Simulation summary

We ran r²SCAN on Ni4PbO8 [#2] and found that its bulk modulus K is 98 GPa. We ran r²SCAN+rVV10 on YInTe3 [R3m] and found that its bulk modulus K is 30 GPa. When LiHC2O2 [#2] is calculated with r²SCAN+rVV10, the bulk modulus K is 43 GPa. We ran r²SCAN on Sn6Ru3Ba [#63] and found that its bulk modulus K is 73 GPa. When Al6NdLa [#187] is calculated with r²SCAN, the bulk modulus K is 67 GPa. We ran r²SCAN on Co3Ir7 [C2/m] and found that its bulk modulus K is 304 GPa. When ThNF [R-3m] is calculated with r²SCAN, the bulk modulus K is 147 GPa. We ran r²SCAN on Zr3Sn [Pm-3m] and found that its bulk modulus K is 105 GPa.